Calculated properties

Al4PAs3 (Amm2) by DFT (PBE) → mean atomic volume 23.1 Å3/atom
cubic Mg₂Sn, fixed Mg₂Pb cell by AM05 → bulk elastic modulus 35 GPa [lab value: unstrained Mg2Sn (Fm-3m): bulk modulus = 41 GPa]